G0W0@ωB97X-D3(BJ)//ωB97X-D3(BJ) run on gaseous Rh(thd)(CO)2, name: dicarbonyl(2,2,6,6-tetramethyl-3,5-heptanedionato)rhodium (remark: not checked against measurements) finished: binding energy of occupied level 37, counted from the highest, with levels of like energy grouped = 31.4 eV, binding energy of occupied level 38, counted from the highest, with levels of like energy grouped = 34.9 eV